Simulation summary

Crystal & Case & Method & Remark & k$_{iz}$ (Maxwellian, T$_e$ = 2 eV) [m³/s] & k$_{iz}$ (Maxwellian, T$_e$ = 3 eV) [m³/s] & k$_{iz}$ (Maxwellian, T$_e$ = 5 eV) [m³/s] & k$_{iz}$ (Maxwellian, T$_e$ = 10 eV) [m³/s] \\
\hline
gaseous TaCl3(NH2) & name: amidotrichlorotantalum & binary-encounter-Bethe (BEB) theory on Hartree-Fock orbitals with an ωB97M-V threshold & not checked against measurements; Hartree-Fock's electronic state may differ from DFT's & 4.8e-16 & 3.3e-15 & 2.1e-14 & 1.1e-13 \\
gaseous NiO2 & name: nickel dioxide & binary-encounter-Bethe (BEB) theory on Hartree-Fock orbitals with an ωB97M-V threshold & not checked against measurements; Hartree-Fock's electronic state may differ from DFT's; a ground state's spin is unsure & 4.4e-17 & 4.9e-16 & 4.1e-15 & 2.7e-14 \\
gaseous ReO2Me & name: methyldioxorhenium & binary-encounter-Bethe (BEB) theory on Hartree-Fock orbitals with an ωB97M-V threshold & not checked against measurements; Hartree-Fock's electronic state may differ from DFT's & 1.9e-16 & 1.5e-15 & 1e-14 & 5.8e-14 \\
gaseous Si(OtBu)3 & name: tris(tert-butoxo)silicon & binary-encounter-Bethe (BEB) theory on Hartree-Fock orbitals with an ωB97M-V threshold & not checked against measurements & 8.1e-16 & 5.8e-15 & 4e-14 & 2.3e-13 \\
gaseous TaCl4 & name: tantalum tetrachloride & binary-encounter-Bethe (BEB) theory on Hartree-Fock orbitals with an ωB97M-V threshold & not checked against measurements; Hartree-Fock's electronic state may differ from DFT's & 3.5e-16 & 2.7e-15 & 1.9e-14 & 1.1e-13 \\
gaseous CoOI & name: iodooxocobalt & binary-encounter-Bethe (BEB) theory on Hartree-Fock orbitals with an ωB97M-V threshold & not checked against measurements; its ionization threshold is unsure; Hartree-Fock's electronic state may differ from DFT's & 4.4e-16 & 3.1e-15 & 1.7e-14 & 7.6e-14 \\
gaseous CrF4 & name: chromium tetrafluoride & binary-encounter-Bethe (BEB) theory on Hartree-Fock orbitals with an ωB97M-V threshold & not checked against measurements; its ionization threshold is unsure; Hartree-Fock's electronic state may differ from DFT's & 1.2e-17 & 1.8e-16 & 2.3e-15 & 2.1e-14 \\
gaseous Y(SH) & name: (sulfanyl)yttrium & binary-encounter-Bethe (BEB) theory on Hartree-Fock orbitals with an ωB97M-V threshold & not checked against measurements; Hartree-Fock's electronic state may differ from DFT's & 2.8e-15 & 1.1e-14 & 4.1e-14 & 1.3e-13 \\
gaseous Al(OSiH3) & name: (siloxo)aluminium & binary-encounter-Bethe (BEB) theory on Hartree-Fock orbitals with an ωB97M-V threshold & not checked against measurements & 3.9e-16 & 2.7e-15 & 1.5e-14 & 6.9e-14 \\
gaseous Al(O2CH)2 & name: bis(formato)aluminium & binary-encounter-Bethe (BEB) theory on Hartree-Fock orbitals with an ωB97M-V threshold & not checked against measurements & 4.8e-16 & 2.6e-15 & 1.3e-14 & 6.6e-14 \\
gaseous TaCl4I & name: tetrachloroiodotantalum & binary-encounter-Bethe (BEB) theory on Hartree-Fock orbitals with an ωB97M-V threshold & not checked against measurements; Hartree-Fock's electronic state may differ from DFT's & 4.2e-16 & 3.8e-15 & 2.7e-14 & 1.4e-13 \\
gaseous AlH2(PH3) & name: dihydrido(phosphine)aluminium & binary-encounter-Bethe (BEB) theory on Hartree-Fock orbitals with an ωB97M-V threshold & not checked against measurements & 1.4e-15 & 6.1e-15 & 2.5e-14 & 9.2e-14 \\